Boltzmann equation in r²SCAN, with O's mass set to 157 predicts that V8O in P42/mnm (temperature: 300, mass of: O, mass: 157.0) (remark: without scattering by electrons; metallic, and in good metals electrons carry most of the heat; the lattice part leaves out scattering by electrons, so may be too high) has a b-direction κ_ph at 300 K from the Peierls–Boltzmann equation at the r²SCAN level, with one element assigned a different atomic mass of 14.03 W/mK and a κ_ph ∥ c (300 K, phonon BTE, DFT-r2SCAN, modified mass for one element) of 27.23 W/mK.
Boltzmann equation in r²SCAN, with Ti's mass set to 140 gives monoclinic cerium titanium oxide Ce5Ti2O12 in C2/m (temperature: 300, mass of: Ti, mass: 140.0) (remark: without scattering by electrons or spins; metallic, and in good metals electrons carry most of the heat; the lattice part leaves out scattering by electrons, so may be too high) a b-direction κ_ph at 300 K from the Peierls–Boltzmann equation at the r²SCAN level, with one element assigned a different atomic mass of 4.76 W/mK and a κ_ph ∥ c (300 K, phonon BTE, DFT-r2SCAN, modified mass for one element) of 3.26 W/mK.
Boltzmann equation in r²SCAN+rVV10, with Bi's mass set to 121.8 gives monoclinic manganese bismuth selenide in C2/m (temperature: 300, mass of: Bi, mass: 121.8) (remark: without scattering by spins) a b-direction κ_ph at 300 K from the Peierls–Boltzmann equation at the r²SCAN level, with one element assigned a different atomic mass of 1.74 W/mK and a κ_ph ∥ c (300 K, phonon BTE, DFT-r2SCAN, modified mass for one element) of 0.66 W/mK.
Boltzmann equation in r²SCAN+rVV10, with K's mass set to 87.6 gives orthorhombic potassium manganese selenide K2MnSe2 in Ibam (temperature: 300, mass of: K, mass: 87.6) (remark: without scattering by spins) a b-direction κ_ph at 300 K from the Peierls–Boltzmann equation at the r²SCAN level, with one element assigned a different atomic mass of 0.75 W/mK and a κ_ph ∥ c (300 K, phonon BTE, DFT-r2SCAN, modified mass for one element) of 1.74 W/mK.
Boltzmann equation in r²SCAN, with S's mass set to 79 gives rhombohedral barium chromium sulfide Ba3Cr2S6 in R-3c (temperature: 300, mass of: S, mass: 79.0) (remark: without scattering by spins) a b-direction κ_ph at 300 K from the Peierls–Boltzmann equation at the r²SCAN level, with one element assigned a different atomic mass of 1.43 W/mK and a κ_ph ∥ c (300 K, phonon BTE, DFT-r2SCAN, modified mass for one element) of 1.95 W/mK.
Boltzmann equation in r²SCAN, with In's mass set to 63.5 predicts that monoclinic copper indium sulfide Cu2InS3 in Cc (temperature: 300, mass of: In, mass: 63.5) (remark: without scattering by electrons; metallic, and in good metals electrons carry most of the heat; the lattice part leaves out scattering by electrons, so may be too high) has a b-direction κ_ph at 300 K from the Peierls–Boltzmann equation at the r²SCAN level, with one element assigned a different atomic mass of 14.96 W/mK and a κ_ph ∥ c (300 K, phonon BTE, DFT-r2SCAN, modified mass for one element) of 16.35 W/mK.
Boltzmann equation in r²SCAN, with In's mass set to 45 predicts that Sc3InN2 in P63/mmc (temperature: 300, mass of: In, mass: 45.0) (remark: without scattering by electrons; metallic, and in good metals electrons carry most of the heat; the lattice part leaves out scattering by electrons, so may be too high) has a b-direction κ_ph at 300 K from the Peierls–Boltzmann equation at the r²SCAN level, with one element assigned a different atomic mass of 19.38 W/mK and a κ_ph ∥ c (300 K, phonon BTE, DFT-r2SCAN, modified mass for one element) of 7.11 W/mK.
Boltzmann equation in r²SCAN+rVV10, with Sb's mass set to 74.9 gives ZnInSbSe in R3m (temperature: 300, mass of: Sb, mass: 74.9) (remark: without scattering by electrons) a b-direction κ_ph at 300 K from the Peierls–Boltzmann equation at the r²SCAN level, with one element assigned a different atomic mass of 3.69 W/mK and a κ_ph ∥ c (300 K, phonon BTE, DFT-r2SCAN, modified mass for one element) of 3.87 W/mK.
Boltzmann equation in r²SCAN, with O's mass set to 64 gives cubic lanthanum gadolinium oxide La3GdO in Pm-3m (temperature: 300, mass of: O, mass: 64.0) (remark: without scattering by electrons or spins; metallic, and in good metals electrons carry most of the heat; the lattice part leaves out scattering by electrons, so may be too high) a b-direction κ_ph at 300 K from the Peierls–Boltzmann equation at the r²SCAN level, with one element assigned a different atomic mass of 4.90 W/mK and a κ_ph ∥ c (300 K, phonon BTE, DFT-r2SCAN, modified mass for one element) of 4.90 W/mK.
Boltzmann equation in r²SCAN, with Ir's mass set to 55 gives tetragonal manganese iridium oxide MnIrO4 in I41md (temperature: 300, mass of: Ir, mass: 55.0) (remark: without scattering by spins) a b-direction κ_ph at 300 K from the Peierls–Boltzmann equation at the r²SCAN level, with one element assigned a different atomic mass of 44.97 W/mK and a κ_ph ∥ c (300 K, phonon BTE, DFT-r2SCAN, modified mass for one element) of 65.50 W/mK.
Boltzmann equation in r²SCAN, with Ba's mass set to 34 predicts that orthorhombic barium yttrium nickel oxide BaY2NiO5 in Immm (temperature: 300, mass of: Ba, mass: 34.0) (remark: without scattering by spins) has a b-direction κ_ph at 300 K from the Peierls–Boltzmann equation at the r²SCAN level, with one element assigned a different atomic mass of 3.81 W/mK and a κ_ph ∥ c (300 K, phonon BTE, DFT-r2SCAN, modified mass for one element) of 3.48 W/mK.
Boltzmann equation in r²SCAN, with Cd's mass set to 65.4 gives Cu6CdFe2Sn3S12 in I-4 (temperature: 300, mass of: Cd, mass: 65.4) (remark: without scattering by spins) a b-direction κ_ph at 300 K from the Peierls–Boltzmann equation at the r²SCAN level, with one element assigned a different atomic mass of 6.43 W/mK and a κ_ph ∥ c (300 K, phonon BTE, DFT-r2SCAN, modified mass for one element) of 5.36 W/mK.